Simulation summary

Compound  Symmetry  Case  Theory  Calculated bandgap [eV]
O4 Sn1 Ti1  I-4m2  (100) surface plane, d_slab = 7.7 Å  HSE03  4.00